The (010) surface of InGa2BAs4 (space group Cm) (9.8 Å film) was studied in mBEEF, where its CBM depth below vacuum equals 4.32 eV.
Zn substituting for Li in LiSbS2 (space group R-3) (16.7% Zn) was studied in GGA-PBEsol, where its calculated width of the largest electronic gap close to E$_{F}$ equals 0.643 eV and its calculated E$_{gap}$ (HOMO-LUMO) equals 0.000 eV.
BaCaMnTe3 (space group Cmcm) was studied in r²SCAN (remark: not the ground state), where its cell length a equals 4.594 Å, its b equals 15.19 Å and its c-axis lattice parameter equals 11.81 Å.
Ti$_{4}$MnIr (space group P4/mmm, No. 123) was studied in r²SCAN (remark: doubtful; without LO-TO splitting), where its highest optical phonon frequency at Γ equals 307 cm⁻¹.
Within vdW-DF-C09, the point defect $\mathrm{Cr_{W}}$ (next to 6 S) in ordered W$_{0.5}$Mo$_{0.5}$SSe (space group P$\bar{6}$m2, No. 187) (1 in 6) is found to have a calculated E$_{gap}$ (HOMO-LUMO) of 0.043 eV.
Within SCAN+rVV10, the neutral point defect $\mathrm{V_{Cu}}$ in YScCu (space group P4/nmm, No. 129) (24-atom cell) is found to have a DOS within ~0.4 eV of E$_{F}$ of 1.091 states/eV per atom.
Within GGA-PBEsol, the (1 1 0) facet of TiRuFeAl (space group F$\bar{4}$3m, No. 216) (6.3 Å film) is found to have a DOS within ~0.2 eV of E$_{F}$ of 0.956 states/eV per atom, an electron spin polarization in an energy window around E$_{F}$ of -34.09 % and a largest atomic spin magnetic moment of 1.790 μ_B.
Within SCAN, Pt6TeSe5 (space group R32) is found to have a DOS within ~0.4 eV of E$_{F}$ of 0.531 states/eV per atom.
Within GGA-PBEsol, Mn$_{6}$AlGa$_{2}$B$_{6}$ (space group C2/m, No. 12) is found to have a cell volume per atom of 9.0 Å³ per atom.
Within rVV10, TeAsCl (space group Cmc2$_{1}$, No. 36) is found to have a m$_{h}$* (harmonic average over directions) of 0.604 m_e.
The (100) surface of ZrHgS2 (space group C2/c) (12.4 Å film) was studied in GGA-PBEsol, where its average nearest-neighbor distance equals 2.614 Å, its distance between the top and bottom atomic planes of the slab equals 10.46 Å and its shortest interatomic contact equals 2.428 Å.
Cr$_{3}$MoFe$_{16}$Rh$_{4}$ (space group P$\bar{4}$3m, No. 215) was studied in MACE-MPA-0 (machine-learned potential), where its polycrystalline shear wave velocity equals 3.434 km/s and its Debye temperature from elastic wave velocities equals 494.5 K.
ordered Sc$_{3}$BiSe$_{5.5}$S$_{0.5}$ (space group Pm, No. 6) was studied in PET-OMat-S (machine-learned potential), where its polycrystalline shear modulus in the Voigt-Reuss-Hill approximation equals 23.34 GPa, its Hill-averaged Young's modulus equals 60.97 GPa, its maximum zone-centre vibrational frequency of the computational cell equals 281.6 cm⁻¹, its mixing enthalpy with respect to P21/m Sc$_{3}$BiS$_{6}$ and P21/m Sc$_{3}$BiSe$_{6}$ equals -2.670 meV atom⁻¹, its Poisson's ratio ν$_{H}$ in the Hill approximation equals 0.306 and its v$_{L}$ (polycrystal) equals 3.919 km/s.
A (010) film of Mn5Fe (about 11 Å thick) was studied in DFT-LDA (remark: doubtful), where its DOS within ~0.2 eV of E$_{F}$ equals 1.677 states/eV per atom, its electron spin polarization in an energy window around E$_{F}$ equals 8.53 % and its largest atomic spin magnetic moment equals 0.996 μ_B.
A neutral Co vacancy in BaMg2LaCo (space group P4/mmm) (30-atom cell, from the pure elements) was studied in HSE (remark: doubtful: it includes the strain energy of another functional's geometry), where its ΔE$_{f}$ equals -0.66 eV.
V$_{2}$MoB$_{4}$ (space group Immm, No. 71) was studied in r²SCAN, where its calculated electronic band gap equals 0.00 eV.